First-principles data

m-lanthanum niobate / HSEsol / electronic dielectric constant 4.28 / lowest zone-center optical phonon frequency 116 1/cm / ω_max(Γ) with LO–TO splitting 849 1/cm
Mg2VN3 (Cmc2_1, orthorhombic) / r²SCAN / electronic dielectric constant 5.69 / lowest zone-center optical phonon frequency 202 1/cm / ω_max(Γ) with LO–TO splitting 928 1/cm / mean wavenumber of the polar vibrational modes 435 1/cm
SrLu2O4 (strontium lutetium oxide) (Pnma, orthorhombic) / r²SCAN / electronic dielectric constant 3.93 / lowest zone-center optical phonon frequency 58 1/cm / ω_max(Γ) with LO–TO splitting 624 1/cm / frequency of the softest polar mode 69 1/cm / static birefringence 0.209
Li2Al2CrSbO8 (Cm) / HSE06, on the structure from r2SCAN+U / electronic dielectric constant 3.45
Mg2CdS3 (Cmc21) / r²SCAN / electronic dielectric constant 4.23
KZrF5 (P2_1/c, monoclinic) / PBE0 / electronic dielectric constant 1.97 / lowest zone-center optical phonon frequency 34 1/cm / ω_max(Γ) with LO–TO splitting 616 1/cm
Cs2Te2 (Pbam, orthorhombic) / HSEsol / electronic dielectric constant 4.83 / lowest zone-center optical phonon frequency 26 1/cm / ω_max(Γ) with LO–TO splitting 184 1/cm
CdGaSbS (Pca2_1, orthorhombic) / r2SCANh / electronic dielectric constant 8.39 / lowest zone-center optical phonon frequency 45 1/cm / ω_max(Γ) with LO–TO splitting 327 1/cm
Fe2TiO5 (Cmcm) / HSE06, on the structure from r2SCAN+U / electronic dielectric constant 5.18
CdZn4O5 (Cmc2_1, orthorhombic) / r²SCAN / electronic dielectric constant 4.83 / lowest zone-center optical phonon frequency 77 1/cm / ω_max(Γ) with LO–TO splitting 554 1/cm / mean wavenumber of the polar vibrational modes 370 1/cm
Gd5Y3O12 (C2) / HSE06, on the structure from r2SCAN / electronic dielectric constant 3.67
BaSbO2Cl (Cmcm, orthorhombic) / r2SCANh / electronic dielectric constant 3.65 / lowest zone-center optical phonon frequency 86 1/cm / ω_max(Γ) with LO–TO splitting 637 1/cm
Cu2MgSnS4 (I-42m) / r²SCAN / electronic dielectric constant 7.68
Sr2Ga6O11 (Pnnm, orthorhombic) / PBE0 / electronic dielectric constant 3.22 / lowest zone-center optical phonon frequency 6 1/cm / ω_max(Γ) with LO–TO splitting 832 1/cm
BaCdGa4O8 (Imm2, orthorhombic) / r2SCANh / electronic dielectric constant 3.42 / lowest zone-center optical phonon frequency 80 1/cm / ω_max(Γ) with LO–TO splitting 810 1/cm
BaMg2S3 (Cmcm, orthorhombic) / r²SCAN / electronic dielectric constant 4.69